DFT results

Crystal & Space group & System & Method & Remark & Result \\
\hline
BaCu2Al & - & (10-10) film, about 7 Å thick (on the ordered crystal's own axes), with Au for the outermost Cu & HSE06 hybrid DFT & - & work function 3.23 eV \\
Cu4YMg & F-43m & point defect Au_Cu, substituted fraction x = 1/16 & MACE-MPA-0 (machine-learned potential) & - & substitution energy E_sub -0.65 eV \\
CoPt2Cu2 & R3m & (11-20) surface, 8.0 Å film & HSE06 hybrid DFT & - & calculated bandgap energy 0.00 eV \\
Zn2Rh3Mo & P4/mmm & (110) surface, thickness t = 8.0 Å & HSEsol & doubtful: it includes the strain energy of another functional's geometry & γ_surf 2.35 J/m^2 \\
Y-124 (Y-124) & - & point defect Co_Cu (site 1 of 2), doped with 25% cobalt & rev-vdW-DF2 & doubtful & total spin magnetic moment of the cell 1.946 Bohr magnetons; largest single-site spin moment (m_max) 1.556 Bohr magnetons \\
Sr3Al2O6 (tristrontium aluminate) & I4/mmm & (101) surface, thickness t = 11.0 Å & sX-LDA & - & ionization potential 5.65 eV \\
LiNi2P2 & I4/mmm & - & WC & - & density of states N(E) averaged over approximately E_F ± 0.4 eV 0.507 states/eV per atom \\
Ni2LiNa3K2O4 & C222 & - & HISS & doubtful & calculated bandgap energy 3.75 eV \\
rock-salt cerium monoxide & - & (001) surface, thickness t = 9.8 Å & DFT (PBEsol) & - & γ_surf 1.26 J/m^2 \\
Pd2Ba3Ge4 & - & (110)-oriented film, about 8 Å thick, orientation given in the ordered crystal's axes, with platinum in place of the outermost palladium & rev-vdW-DF2 & - & work function 3.36 eV \\
ZnAg2Sc & P4mm & (110) surface, thickness t = 11.7 Å & r2SCAN meta-GGA & - & mean nearest-neighbour (NN) spacing 2.759 Å; slab thickness between the outermost nuclei 9.574 Å; minimum nearest-neighbour distance 2.636 Å \\
tetragonal strontium hafnate & I4/mcm & point defect Mo_Sr, substituted fraction x = 1/8 & r2SCAN meta-GGA & doubtful: the cell's symmetry or starting geometry may have kept it from a lower structure & substitution energy E_sub 7.76 eV \\
PtMo4Ta5 & P4/mmm & (101) surface, thickness t = 12.6 Å & DFT (PBEsol) & doubtful: the cells may differ in a second way, such as a distortion that only some of them made, so their differences needn't come from the stated change & density of states N(E) averaged over approximately E_F ± 0.2 eV 0.766 states/eV per atom \\
Sc10Sb3As3 & P-62m & point defect Ga_As, substituted fraction x = 1/6 & PET-MAD-S 1.6 (machine-learned potential) & - & substitution energy E_sub 1.14 eV \\
La3Ni4Ga2 & C2/m & - & DFT-LDA & doubtful: it includes the strain energy of another functional's geometry & ΔH_f -0.44 eV/atom \\
ScRh2Si2 & I4/mmm & (100) surface, 5.9 Å film & BLYP & - & work function 4.13 eV \\
MgLiH3 & R-3 & (11-20) surface, thickness t = 7.4 Å & r2SCAN meta-GGA & - & ionization potential 5.58 eV \\
Al5InAs6 & R3 & neutral point defect V_As (site 4 of 4), supercell of 24 atoms & r2SCAN meta-GGA & - & mean outward relaxation of the nearest neighbours around the defect -0.267 Å; largest host-atom relaxation distance 0.780 Å \\
In2SeS & P3m1 & - & r2SCAN0 & - & calculated largest spacing between adjacent energy levels near the Fermi level 2.113 eV; calculated HOMO-LUMO energy gap ΔE_HL 2.113 eV \\
U2O2Te & I4/mmm & (101) surface, thickness t = 3.7 Å & DFT (PBEsol) & - & largest single-site spin moment (m_max) 1.980 Bohr magnetons \\
Ni4RuSi10 & R-3m & - & PET-OMat-S (machine-learned potential) & - & ΔH_f -0.35 eV/atom \\
Au3Al2 & Pnma & (100) surface, 6.0 Å film & HSEsol & doubtful: it includes the strain energy of another functional's geometry & γ_surf 1.27 J/m^2 \\
Na3LiWO5 & P-1 & neutral Na-on-Li antisite, 40-atom cell & AK13 & - & calculated largest spacing between adjacent energy levels near the Fermi level 4.102 eV; calculated HOMO-LUMO energy gap ΔE_HL 4.102 eV \\
PdAg3 & P63/mmc & Li substituting for Ag, 1 in 18 & r2SCAN meta-GGA & - & substitution energy E_sub -0.56 eV \\
TlAsTe2 & R3m & neutral point defect V_Te (site 2 of 2), 28-atom supercell, referenced to the pure elements & r2SCAN meta-GGA & - & formation energy 1.80 eV \\
BS2 (boron disulfide) & P21/c & point defect Si_B (site 1 of 2), substituted fraction x = 1/16 & HSE06+D3(BJ) & - & calculated largest spacing between adjacent energy levels near the Fermi level 1.726 eV; calculated HOMO-LUMO energy gap ΔE_HL 0.948 eV; total spin magnetic moment of the cell 1 Bohr magnetons; largest single-site spin moment (m_max) 0.142 Bohr magnetons \\
MgSb4Te7 & P-3m1 & - & HSE06+D3(BJ) & - & calculated largest spacing between adjacent energy levels near the Fermi level 0.348 eV; calculated HOMO-LUMO energy gap ΔE_HL 0.348 eV \\
KCsCl2F2 & I4mm & point defect Ba_Cs, substituted fraction x = 1/5 & r2SCAN meta-GGA & - & total spin magnetic moment of the cell 1 Bohr magnetons; largest single-site spin moment (m_max) 0.456 Bohr magnetons \\
Y2Cs2S3Te & P3m1 & - & PET-OMAD-S (machine-learned potential) & - & lowest q = 0 optical phonon frequency ν_opt (minus sign if imaginary) 38.39 1/cm \\
Na3InP2O8 & C2/m & Sn substituting for P, 1 in 8 & r2SCAN+D3(BJ)-ATM & - & total spin magnetic moment of the cell 1 Bohr magnetons; largest single-site spin moment (m_max) 0.699 Bohr magnetons \\
Zn4Hg3S7 & I-4m2 & neutral point defect Hg_Zn (site 2 of 2), supercell of 28 atoms & r2SCAN meta-GGA & - & mean outward relaxation of the nearest neighbours around the defect 0.180 Å; largest host-atom relaxation distance 0.188 Å \\
CsCl-type AlPd & - & point defect Cu_Al, substituted fraction x = 1/16 & HSE06 hybrid DFT & - & density of states N(E) averaged over approximately E_F ± 0.4 eV 0.265 states/eV per atom \\